Calculated properties

formula  space group  system  functional  remark  result
intermediate of the gas-phase ligand swap TaBr5 + Al(N(CH3)2)3 → Ta(N(CH3)2)Br4 + Al(N(CH3)2)2Br  -  spin multiplicity 1, containing both the breaking and the forming bonds  ωB97M-V//ωB97X-D3(BJ)  not checked against measurements  enthalpy minus the summed enthalpies of the isolated reactants, all at 298 K -145.0 kJ/mol
Al3V  I4/mmm  disorder due to antisite defects, D0₂₂, long-range order parameter S = 0.75 (S = 1 fully ordered, S = 0 random), ferromagnetic starting moments  GGA-PBEsol  -  approximate relative contribution of aluminum to the PDOS at E_F 10 %; approximate relative contribution of vanadium to the PDOS at E_F 90 %
wurtzite AlN  P63mc  Mg on Al's site next to Zn on Al's site, charge 0, spin 1, about Cs symmetry, nucleus: N with 3 Al at 1.86 to 1.89 Å and 1 Zn at 1.93 Å, 3.18 Å from the atom with the most spin, mean of 2 alike  r2SCAN on HSE06 geometries  in a test radical the isotropic part was over 25% off the all-electron value  isotropic ¹⁴N hfcc 3.80 MHz; axial part b of the ¹⁴N hyperfine interaction (A∥ = a_iso + 2b) 2.44 MHz
product complex of the gas-phase protolysis Ta((CH3)3CN)(N(CH3)2)3 + CH3CH(CH3)OH → Ta(CH3CH(CH3)O)((CH3)3CN)(N(CH3)2)2 + HN(CH3)2  -  singlet spin state  ωB97X-D3(BJ)  -  entropy relative to the separated reactants at 298 K and 1 bar -195.2 J/(mol K); Hirshfeld charge of the first reactant fragment 0.09 e
interstitial Ir in a-Si:H with 10 at.% H  -  q = +1 e, Fermi level in mid-gap, arithmetic mean over the global-minimum sites of the cells  PBEsol on r2SCAN geometries  not checked against measurements; a learned potential made the glass; the glass settled further in some cells  solution energy with respect to elemental bulk Ir -0.90 eV; dissolution energy with respect to a free Ir atom -9.28 eV
amorphous In-Ga-Zn oxide (In:Ga:Zn = 3:2:1)  -  O atom (bonded to 2 In, 1 Ga and 1 Zn; 3.26 Å from the defect) at an O vacancy (charge +2; the missing O was bonded to 1 In, 1 Ga and 1 Zn; nearest metals In at 2.2 Å, Ga at 2.5 Å, Zn at 2.7 Å, Zn at 2.7 Å and In at 3.5 Å)  r²SCAN  such values missed their lab check; a learned potential made the glass  ¹⁷O C_Q -2.26 MHz; asymmetry η_Q of the quadrupole coupling tensor 0.62
gaseous MoClBr3  -  name: tribromochloromolybdenum  G0W0@ωB97X-D3(BJ)//ωB97X-D3(BJ)  not checked against measurements  ionisation energy of occupied level 13, counted from the highest, degenerate levels grouped 25.2 eV
Co substituting for Al at the coincidence interface of Al-terminated θ-CuAl2(001) with two sheets of graphene  -  one solute atom per 1.08 nm², matched at 3:20 surface cells, rotated by 15°, graphene strained by 3.5% and -0.4%  r2SCAN+rVV10  not checked against measurements; an idealized interface, with no sites tried inside the graphene  min E_seg vs. substitutional solute in bulk CuAl2 (E_seg < 0: segregation favored) -0.17 eV
amorphous indium gallium oxide with an atomic In:Ga ratio of 1:5  -  O atom (bonded to 1 In and 2 Ga at 1.86 to 2.10 Å), melt-quench model no. 7, without defects  HSE06 on r2SCAN geometries  such values missed their lab check; a learned potential made the glass  ¹⁷O C_Q 4.74 MHz
bare tetragonal SrTiO3(001), TiO2-ended  -  ordered monolayer of the alcohol C12H26O (R-OH → RO* + H*, R = dodecyl, H* on a surface anion), 4.95 molecules/nm², 3 per cell  rev-vdW-DF2  protons moved, so the layer isn't quite the equation's product  number of gauche defects in the chains 0 per cell; avg. no. of bonds to substrate 1 per molecule; mean d(O_mol–Ti_surf) 1.97 Å
monoclinic HfO2  P21/c  Lu on Hf's site next to a vacancy of O, on the O site with 3 Hf neighbours at a mean 2.08 Å, net spin 0 μB at charge +1 and 1 μB at charge 0, in a metastable form at charge 0  DD-r2SCAN  the host also self-traps holes; such values missed their lab check  luminescence band width at 0 K for capture of a hole by the defect with charge 0 0.52 eV
unmodified β-Ga2O3(010) surface  -  reaction Ga(acac)* + Hacac(g) → Ga(acac)2* + H* (on O) at a top Ga atom (originally bonded to 3 O), A = 1.37 nm² per surface cell  rev-vdW-DF2//r2SCAN+rVV10  not checked against measurements; a state may be metastable; crowded by its periodic images; the surface is metastable, as it has a lower form  reaction energy of the ligand uptake step -2.02 eV
surface reaction SiH2Cl2* → SiHCl2* + H* on silicon-terminated tetragonal WSi2(112) precovered with 4.0 N(CH3)2/nm²  -  lateral cell area: 1.24 nm²  harmonic transition-state theory on optB88-vdW//rev-vdW-DF2  the same calculation in rev-vdW-DF2 missed its lab check on clean surfaces' barriers; the barrier may be too high, as the path starts above the reactants' lowest state  log10(k_1/s⁻¹), forward step, T = 200 °C 1.1; log10(k_1/s⁻¹), forward step, T = 300 °C 2.9; log10(k_1/s⁻¹), forward step, T = 400 °C 4.1; log10 of the backward rate constant in site⁻¹ s⁻¹ at 300 °C and unit coverages -1.0; log10 of the reactive sticking coefficient at 300 °C, neglecting site blocking by the layer -9.4
Si vacancy with added H near the interface of nitrided SiO2 on 4H-SiC(11-20)  -  4H-SiC side, 2.2 Å from interface no. 1  HSE06  one site in one model; a broken-symmetry spin state; this method missed its lab check  C-13 Fermi contact hyperfine constant A_iso of the most spin-polarized atom, charge state 0 101.1 MHz
NTa  P-62m  Be solute, chemical potentials bounded by the elemental phases or spontaneous vacancy formation, competing compounds not considered  optB86b-vdW on r2SCAN geometries  the same calculation in r2SCAN missed its lab check; may not be converged with the cell's size; this route is in doubt  activation energy for Ta-vacancy-mediated diffusion at equilibrium under Ta-rich conditions, referenced to the most stable site 6.86 eV; activation energy for Ta-vacancy-mediated diffusion at equilibrium under N-rich conditions, referenced to the most stable site 4.18 eV
(CH3)2NNH2* → CH3N(CH2)NH2* + H* on Ir(111) precovered with 7.8 CO/nm²  -  lateral cell area: 1.03 nm²  harmonic transition-state theory on rev-vdW-DF2  this method missed its lab check on clean surfaces' barriers; the layer rearranges into a higher form than its reference, and a lower one may exist; any barrier to entering the layer is left out; may be too fast, as any rise to the separated fragments isn't counted  log10 of the reactive sticking coefficient at 300 °C, neglecting site blocking by the layer -4.9